tetragonal Pb2ZrTiO6 (space group P4/mmm, tetragonal), relaxed from Cmmm
functional: r2SCAN
density ρ: 8.109 g/cm³
mean nearest-neighbour (NN) spacing: 2.159 Å
lattice parameter a: 5.710 Å
cell parameter along the c axis: 4.079 Å
shortest interatomic distance involving Pb: 2.855 Å